[r2SCAN+rVV10 with HSE06 band edges] α-SnS (Pnma), interstitial S (remark: further charges may be stable): ZPL (h⁺ capture at q = -2) = 0.77 eV, Franck–Condon relaxation energy on hole trapping by the -2 charge state = 0.43 eV, mean phonon energy ħω for hole capture at q = -2 = 12 meV, lower-bound Huang-Rhys factor for capture of a hole by the defect with charge -2 = 34.9, classical barrier ΔE_b for non-radiative hole capture in the -2 charge state = 0.07 eV
[r2SCAN with HSE06 band edges] InSbO4 (P21/c), Si replacing Sb (SiSb) (remark: further charges may be stable): E_ZPL (electron capture, initial charge 0) = 1.41 eV, lattice reorganization energy λ (e⁻ capture, initial q = 0) = 1.01 eV, mean phonon energy of the q → q − 1 electron-capture transition with q = 0 = 61 meV, lower-bound estimate of the Huang–Rhys parameter S for electron trapping in charge state 0 = 16.7, classical ΔE_b for nonradiative electron capture at charge 0 = 0.04 eV
[r2SCAN with HSE06 band edges] ordered ZnSe0.25S0.75 (R3m), Ni replacing Zn (NiZn), site at 0 0 0, multiplicity 3, Wyckoff letter a: ZPL (h⁺ capture at q = -1) = 2.00 eV, Franck–Condon relaxation energy on hole trapping by the -1 charge state = 0.22 eV, mean phonon energy ħω for hole capture at q = -1 = 28 meV, lower-bound Huang-Rhys factor for capture of a hole by the defect with charge -1 = 7.9, classical barrier ΔE_b for non-radiative hole capture in the -1 charge state = 3.59 eV, E_em (radiative h⁺ capture, initial charge -1) = 1.78 eV
[r2SCAN with HSE06 band edges] CuAu-ordered In0.5Ga0.5P (P-4m2), Cr replacing Ga (CrGa): ZPL (h⁺ capture at q = -1) = 0.96 eV, Franck–Condon relaxation energy on hole trapping by the -1 charge state = 0.17 eV, mean phonon energy ħω for hole capture at q = -1 = 29 meV, lower-bound Huang-Rhys factor for capture of a hole by the defect with charge -1 = 5.8, classical barrier ΔE_b for non-radiative hole capture in the -1 charge state = 0.95 eV, E_em (radiative h⁺ capture, initial charge -1) = 0.80 eV
[r2SCAN with HSE06 band edges] BiGaTeO6 (P312), O vacancy (remark: further charges may be stable): E_ZPL (electron capture, initial charge +2) = 2.20 eV, lattice reorganization energy λ (e⁻ capture, initial q = +2) = 1.54 eV, mean phonon energy of the q → q − 1 electron-capture transition with q = +2 = 44 meV, lower-bound estimate of the Huang–Rhys parameter S for electron trapping in charge state +2 = 35.0, classical ΔE_b for nonradiative electron capture at charge +2 = 0.07 eV
[r2SCAN with HSE06 band edges] Ti2Rh2SbAs (Pm), Sb monovacancy (VSb), site 1b, x/a = 0.37, y/b = 0.5, z/c = 0.62 (remark: further charges may be stable): ZPL (h⁺ capture at q = -1) = 0.86 eV, Franck–Condon relaxation energy on hole trapping by the -1 charge state = 0.10 eV, E_em (radiative h⁺ capture, initial charge -1) = 0.76 eV, emission linewidth at 300 K for hole capture by the -1 charge state = 0.17 eV
[r2SCAN with HSE06 band edges] CuInW2O8 (C2/c), O monovacancy (VO), on the 8f position with (x, y, z) = (0.13, 0.32, 0.1) (remark: further charges may be stable): E_ZPL (electron capture, initial charge +2) = 1.09 eV, lattice reorganization energy λ (e⁻ capture, initial q = +2) = 0.62 eV, mean phonon energy of the q → q − 1 electron-capture transition with q = +2 = 37 meV, classical ΔE_b for nonradiative electron capture at charge +2 = 0.09 eV, luminescence band maximum for radiative capture of an electron by the defect with charge +2 = 0.47 eV, PL FWHM (300 K, electron capture, initial charge +2) = 0.45 eV
[r2SCAN+rVV10 with HSE06 band edges] MgCd2Te3 (Cc), Ni on Mg's site: ZPL (h⁺ capture at q = -1) = 1.46 eV, Franck–Condon relaxation energy on hole trapping by the -1 charge state = 0.16 eV, mean phonon energy ħω for hole capture at q = -1 = 15 meV, lower-bound Huang-Rhys factor for capture of a hole by the defect with charge -1 = 10.5, classical barrier ΔE_b for non-radiative hole capture in the -1 charge state = 2.57 eV, E_em (radiative h⁺ capture, initial charge -1) = 1.29 eV
[r2SCAN with HSE06 band edges] cubic diamond (C), Mn interstitial defect (Mn_i): E_ZPL (electron capture, initial charge +1) = 3.38 eV, lattice reorganization energy λ (e⁻ capture, initial q = +1) = 0.40 eV, mean phonon energy of the q → q − 1 electron-capture transition with q = +1 = 52 meV, lower-bound estimate of the Huang–Rhys parameter S for electron trapping in charge state +1 = 7.7, classical ΔE_b for nonradiative electron capture at charge +1 = 5.56 eV, luminescence band maximum for radiative capture of an electron by the defect with charge +1 = 2.98 eV
[r2SCAN+rVV10 with HSE06 band edges] ordered SrSe0.25S0.75 (C2/m), Sr monovacancy (VSr), crystallographic site 4i, (x, y, z) = (0.37, 0, 0.13): E_ZPL (electron capture, initial charge -1) = 2.18 eV, lattice reorganization energy λ (e⁻ capture, initial q = -1) = 0.48 eV, mean phonon energy of the q → q − 1 electron-capture transition with q = -1 = 22 meV, lower-bound estimate of the Huang–Rhys parameter S for electron trapping in charge state -1 = 22.0, classical ΔE_b for nonradiative electron capture at charge -1 = 1.51 eV, luminescence band maximum for radiative capture of an electron by the defect with charge -1 = 1.70 eV
[r2SCAN+rVV10 with HSE06 band edges] Nb2PS10 (P21212), O replacing S (OS), crystallographic site 4c, frac. coords. [0.19, 0.72, 0.07]: E_ZPL (electron capture, initial charge -1) = 1.18 eV, lattice reorganization energy λ (e⁻ capture, initial q = -1) = 0.83 eV, mean phonon energy of the q → q − 1 electron-capture transition with q = -1 = 41 meV, classical ΔE_b for nonradiative electron capture at charge -1 = 0.04 eV
[r2SCAN with HSE06 band edges] In6TeO12 (R-3), N on O's site, site 18f at 0.03 0.18 0.88: ZPL (h⁺ capture at q = -1) = 2.08 eV, Franck–Condon relaxation energy on hole trapping by the -1 charge state = 0.98 eV, mean phonon energy ħω for hole capture at q = -1 = 41 meV, lower-bound Huang-Rhys factor for capture of a hole by the defect with charge -1 = 24.0, classical barrier ΔE_b for non-radiative hole capture in the -1 charge state = 0.31 eV, E_em (radiative h⁺ capture, initial charge -1) = 1.10 eV
[r2SCAN with HSE06 band edges] Cs2I4O11 (P21/c), Ba on Cs's site, site 4e at 0.12 0.25 0.06: ZPL (h⁺ capture at q = -1) = 2.45 eV, Franck–Condon relaxation energy on hole trapping by the -1 charge state = 1.14 eV, mean phonon energy ħω for hole capture at q = -1 = 40 meV, classical barrier ΔE_b for non-radiative hole capture in the -1 charge state = 0.37 eV, E_em (radiative h⁺ capture, initial charge -1) = 1.31 eV, emission linewidth at 300 K for hole capture by the -1 charge state = 0.63 eV
[r2SCAN with HSE06 band edges] Ba2InO3F (P4/nmm), O on the F site (OF) (remark: further charges may be stable): E_ZPL (electron capture, initial charge 0) = 2.92 eV, lattice reorganization energy λ (e⁻ capture, initial q = 0) = 1.03 eV, mean phonon energy of the q → q − 1 electron-capture transition with q = 0 = 38 meV, lower-bound estimate of the Huang–Rhys parameter S for electron trapping in charge state 0 = 26.7, classical ΔE_b for nonradiative electron capture at charge 0 = 0.87 eV, luminescence band maximum for radiative capture of an electron by the defect with charge 0 = 1.89 eV
[r2SCAN+rVV10 with HSE06 band edges] wurtzite CdSe (P63mc), As replacing Se (AsSe): E_ZPL (electron capture, initial charge 0) = 0.95 eV, lattice reorganization energy λ (e⁻ capture, initial q = 0) = 0.18 eV, mean phonon energy of the q → q − 1 electron-capture transition with q = 0 = 19 meV, lower-bound estimate of the Huang–Rhys parameter S for electron trapping in charge state 0 = 9.4, classical ΔE_b for nonradiative electron capture at charge 0 = 0.80 eV, luminescence band maximum for radiative capture of an electron by the defect with charge 0 = 0.76 eV
[r2SCAN+rVV10 with HSE06 band edges] Mg2Cd2Te3Se (C2), Se monovacancy (VSe): ZPL (h⁺ capture at q = +1) = 1.45 eV, Franck–Condon relaxation energy on hole trapping by the +1 charge state = 1.00 eV, mean phonon energy ħω for hole capture at q = +1 = 14 meV, lower-bound Huang-Rhys factor for capture of a hole by the defect with charge +1 = 69.9, classical barrier ΔE_b for non-radiative hole capture in the +1 charge state = 0.05 eV